DFT results

Sr2GaTaO6 in I4/m; GW (G₀W₀@r²SCAN); computed Eg^dir 6.32 eV; quasiparticle renormalization factor Z at the VBM 0.77; QP weight at the CBM 0.82; computed SOC-corrected band gap 6.21 eV; computed Eg^dir (with SOC) 6.21 eV